compound, system, functional, pre-kick average length of its Co-Co surface bonds [Å], Bader partial charge on the recoil cobalt atom before it is kicked [e], mean Bader charge on the bonded Co neighbors before the kick [e]
bare Co(0001), "recoil ejection of Co from the surface, kick along the outward normal to the Co atom, which has 9 Co-Co bonds to the surface and is outermost, 0.63 nm² cell at 0 K", r2SCAN, 2.44, -0.02, -0.01